Task: estimate the AFQMC on cohesion (with the RPA's size correction) result for tetragonal LiBeAsO4 (I-4).
Answer: atomisation energy per atom calculated with AFQMC 4.94 eV/atom and relative correlation contribution to the cohesive energy 38 %

Q: What does the RPA on the volume (on r²SCAN's orbitals) give for tohdite (Al5O7(OH))?
A: The RPA atomic volume is 8.53 A^3/atom.